r²SCAN+rVV10 predicts that Sn2S3 [#11] (remark: without LO-TO splitting) has a top optical phonon of 312 cm-1.
DFT-r2SCAN gives CsY(SeO3)2 [Pa-3] (remark: without LO-TO splitting) a top optical phonon of 869 cm-1.
DFT-r2SCAN predicts that BeP2 [#14] (remark: without LO-TO splitting) has a top optical phonon of 663 cm-1.
r²SCAN+rVV10 gives LiSO3F [C2/m] (remark: without LO-TO splitting) a top optical phonon of 1338 cm-1.
r²SCAN+rVV10 predicts that Cu(OH)F [P21/c] (remark: without LO-TO splitting) has a top optical phonon of 3167 cm-1.
r²SCAN+rVV10 gives MgInGaSe4 [I-4] (remark: without LO-TO splitting) a top optical phonon of 295 cm-1.
DFT-r2SCAN gives Ca7TiN6 [Ibam] (remark: without LO-TO splitting) a top optical phonon of 750 cm-1.
DFT-r2SCAN predicts that Li2CoSnS4 [Pc] (remark: without LO-TO splitting) has a top optical phonon of 380 cm-1.
r²SCAN+rVV10 gives BaCuPS4 [I-4] (remark: without LO-TO splitting) a top optical phonon of 515 cm-1.
DFT-r2SCAN gives A15 Nb3Ga (remark: has imaginary modes; without LO-TO splitting) a top optical phonon of 200 cm-1.
DFT-r2SCAN predicts that LaPdTl [P-62m] (remark: without LO-TO splitting) has a top optical phonon of 130 cm-1.
r²SCAN+rVV10 predicts that 3R-ZrCl2 (remark: without LO-TO splitting) has a top optical phonon of 343 cm-1.
DFT-r2SCAN gives LiSr2ReN4 [#11] (remark: without LO-TO splitting) a top optical phonon of 972 cm-1.
r²SCAN+rVV10 gives In2Te3 [I41md] (remark: without LO-TO splitting) a top optical phonon of 205 cm-1.
DFT-r2SCAN predicts that CuNbF6 [#148] (remark: without LO-TO splitting) has a top optical phonon of 608 cm-1.
r²SCAN+rVV10 predicts that KGeH [P21/m] (remark: without LO-TO splitting) has a top optical phonon of 1759 cm-1.
r²SCAN+U gives CuFeAlO4 [#4] (remark: without LO-TO splitting) a top optical phonon of 745 cm-1.
DFT-r2SCAN gives Mg2Rh5GaB2 [#127] (remark: without LO-TO splitting) a top optical phonon of 542 cm-1.
r²SCAN+rVV10 gives ordered YInSe0.5S1.5 [#156] (remark: without LO-TO splitting) a top optical phonon of 298 cm-1.
r²SCAN+rVV10 gives Hg2TeBr3 [P21/c] (remark: without LO-TO splitting) a top optical phonon of 194 cm-1.
DFT-r2SCAN gives CuIrS2 [#11] (remark: has imaginary modes; without LO-TO splitting) a top optical phonon of 443 cm-1.
DFT-r2SCAN predicts that BaTm2O4 [#62] (remark: without LO-TO splitting) has a top optical phonon of 585 cm-1.
r²SCAN+U predicts that kröhnkite-type Na2Fe(SO4)2·2H2O (remark: without LO-TO splitting) has a top optical phonon of 3425 cm-1.
DFT-r2SCAN gives A15 Nb3Te (remark: without LO-TO splitting) a top optical phonon of 267 cm-1.